Calculated properties

Formula, Space group, System, Theory, Remark, Isotropic ¹⁷O hyperfine constant A_iso [MHz], "Axial component of the ¹⁷O hyperfine tensor, (A∥ − A_iso)/2 [MHz]", ¹⁷O quadrupole coupling constant [MHz], Site spin magnetisation (Voronoi-cell integration) [electrons]
quartz (silica), P3221, "C incorporated on the O sublattice complexed with C incorporated on the O sublattice (C_O–C_O), charge +1, spin 1/2, about C1 symmetry, nucleus: O with 2 Si at 1.57 to 1.64 Å, 2.87 Å from the atom with the most spin", PBEsol on HSE06 geometries, this charge is never the stable one, -1.55, -7.35, -4.61, 0.043
monoclinic hafnium oxide, P21/c, "Al incorporated on the Hf sublattice complexed with a H interstitial defect (Al_Hf–H_i), charge +1, spin 1/2, about C1 symmetry, nucleus: O with 3 Hf at 2.13 to 2.20 Å, with the most spin", PBEsol on HSE06 geometries, "a lower, rearranged state exists", -25.3, -80.7, -7.39, 0.525